Task: estimate the transition-state theory on HSE06-D3(BJ)//r2SCAN+rVV10 result for MoF6 adsorbed on amorphous HfO2 with 6.7 OH per nm² (1.19 nm² cell) (remark: not checked against measurements; includes a rearrangement of the surface; one patch of a glass that a learned potential made).
Answer: activation energy for molecular desorption from the Arrhenius equation at 250 °C 2.36 eV, log10 of the rate coefficient for molecular desorption in s⁻¹ at 150 °C -10.7, log10 of the rate coefficient for molecular desorption in s⁻¹ at 250 °C -5.3, log10 of the rate coefficient for molecular desorption in s⁻¹ at 350 °C -1.7 and log10 of the rate coefficient for molecular desorption in s⁻¹ at 450 °C 1.0

Task: estimate the r2SCAN + harmonic transition-state theory result for a near-interface N-Si2 dangling bond in the Si<sub>3</sub>N<sub>4</sub>/Si(001) system (1.6 Å into the amorphous Si3N4 from interface 2, total charge +1, reaction: N-H → bare N + H in a nearby bond) (remark: one path at one site in one model; a carrier stays in the bands, so the reacting atoms have another charge; only H's modes are counted, with one too many at the saddle; no tunnelling; not checked against measurements).
Answer: H/D KIE for the forward step at 125 °C 3.6 and H/D KIE for the forward step at 400 °C 1.9

Q: What does PBEsol on HSE06 geometries give for substitutional P on the O site in InGaZnO<sub>4</sub> (P2/m) (Ga and Zn ordered in rows, charge +2, spin 1/2, on the O site with 2 Ga and 2 Zn at a mean 2.03 Å, about C1 symmetry, nucleus: Ga with 4 O at 1.85 to 2.18 Å and 1 P at 2.32 Å, 2.32 Å from the atom with the most spin) (remark: this charge is never the stable one; the isotropic part lacks core polarization)?
A: The Fermi contact term for ⁶⁹Ga is 20.3 MHz and the dipolar hyperfine coupling T(⁶⁹Ga) (A∥ = A<sub>iso</sub> + 2T) is 7.66 MHz.

Task: estimate the r2SCAN+rVV10 result for hydroxylated α-Al<sub>2</sub>O<sub>3</sub>(0001) (15.3 bridging OH per nm²) with adsorbed BrF<sub>3</sub> (coverage 0.73 per nm², intact) (remark: not checked against measurements).
Answer: adsorption energy E<sub>ads</sub> (negative = exothermic) -1.53 eV

Task: estimate the ωB97M-V//ωB97X-D3(BJ) result for the gas-phase dissociation Ge(iPr)Cl3⁻ → Ge(iPr)Cl2 + Cl⁻ (remark: not checked against measurements).
Answer: dissociation energy at 0 K 1.68 eV

Q: What does ωB97M-V//ωB97X-D3(BJ) give for the gas-phase ion-pair formation e⁻ + HfCl4(OMe2) → HfCl3(OMe2)⁺ + Cl⁻ + e⁻ (remark: not checked against measurements)?
A: The 0 K thermochemical threshold energy is 7.12 eV.

Task: estimate the DFT-r2SCAN result for an O atom (bonded to 1 In and 2 Ga; to 2 Ga without the defect; 2.81 Å from the defect) at an O vacancy (charge 0; the missing O was bonded to 2 In and 2 Ga; nearest metals Ga at 1.5 Å, In at 1.9 Å, In at 2.3 Å, Ga at 2.5 Å and Ga at 3.4 Å) in a-InGaO (In:Ga = 1:2) (remark: such values missed their lab check; a learned potential made the glass).
Answer: ¹⁷O quadrupolar coupling constant C_Q -4.43 MHz and quadrupolar asymmetry parameter η<sub>Q</sub> 0.82

Task: estimate the HSE06 on r2SCAN geometries result for an O atom (bonded to 3 In; 3.61 Å from the defect) at an O vacancy holding one H (charge +1; as H on metal; the missing O was bonded to 3 In and 1 Ga; nearest metals In at 2.1 Å, In at 2.4 Å, In at 2.5 Å, Ga at 3.2 Å and Ga at 3.4 Å) in a-InGaO (In:Ga = 3:1) (remark: such values missed their lab check; a learned potential made the glass; includes a lasting rearrangement of the glass).
Answer: ¹⁷O quadrupolar coupling constant C_Q 4.39 MHz

Task: estimate the B2GP-PLYP-D3(BJ)//ωB97X-D3(BJ) result for the BCl + F⁻ channel of DEA to gaseous BFCl (remark: not checked against measurements).
Answer: 0 K thermochemical threshold energy 2.12 eV

Task: estimate the r2SCAN+rVV10//rev-vdW-DF2 result for CH<sub>2</sub>CHC on Si-terminated Mo<sub>3</sub>Si(110) (remark: the same calculation in rev-vdW-DF2 missed its lab check).
Answer: formation energy relative to CH<sub>4</sub>(g) and H<sub>2</sub>(g) 3.38 eV

Task: estimate the one-shot HSE06 on r2SCAN+rVV10 orbitals and geometries result for a free-standing Hf<sub>0.5</sub>Zr<sub>0.5</sub>O<sub>2</sub> slab (parent phase: antipolar orthorhombic Pbca, orientation: (100), cation layers: 6) (indexed on a 10.0 × 5.2 × 5.1 Å cell, Hf and Zr in alternate planes, at +1.5% biaxial strain, bare) (remark: not checked against measurements).
Answer: E<sub>surf</sub> (mean of both faces, relative to the equally strained crystal) 1.75 J m⁻², energy difference ΔE relative to the undeformed monoclinic (P21/c) bulk crystal 575.0 meV per cation and energy of the corresponding bulk at the same strain with respect to unstrained monoclinic (P21/c) bulk 77.5 meV per cation

Task: estimate the harmonic transition-state theory on r2SCAN+rVV10//rev-vdW-DF2 result for SiHF<sub>3</sub>(ads) → SiF<sub>3</sub>(ads) + H(ads) on NiSi(010) (Ni/Si termination, b < a < c) (remark: the same calculation in rev-vdW-DF2 missed its lab check on barriers).
Answer: log₁₀ of the forward rate constant k<sub>f</sub> (s⁻¹) at 200 °C 12.9, log₁₀ of the forward rate constant k<sub>f</sub> (s⁻¹) at 300 °C 12.9, log₁₀ of the forward rate constant k<sub>f</sub> (s⁻¹) at 400 °C 12.9, log₁₀(k_−1/s⁻¹), reverse step, per site with θ = 1 for each reacting adsorbate, T = 300 °C 5.8 and log10 of the fraction of gas-phase collisions with the surface that lead to reaction at 300 °C 0.0